First-principles data

Compound & Case & Method & Minimum Zr bond length at the lowest-energy domain-wall site [Å] & q$_{Bader}$(Zr) at the most stable domain-wall site [e] & Shortest bond length of Zr in the energetically favoured domain [Å] & Zr Bader charge in the more stable domain [e] \\
\hline
substitutional Zr on the Hf site at the 90° head-to-tail (011) domain wall of orthorhombic Pca2_1 HfO$_{2}$ & a twin that exchanges b and c, by the operation (a,c,b), charge 0, defect at (0.5, 0.5, 0) of the non-polar parent's cell, one defect per 74 Å² of wall & r²SCAN+rVV10 & 2.02 & 2.68 & 2.03 & 2.69 \\